First-principles data

crystal & symmetry & functional & computed minimum direct band gap [eV] & computed E$_{g}$ (with SOC) [eV] \\
\hline
scheelite-type BaWO$_{4}$ & I4$_{1}$/a & HSE06 & 6.39 & 6.29 \\